According to HSE12s, AlBNP (space group P3m1) (+1.5% biaxial strain in the (0001) plane, other dimensions held) has a calculated electronic band gap of 2.14 eV.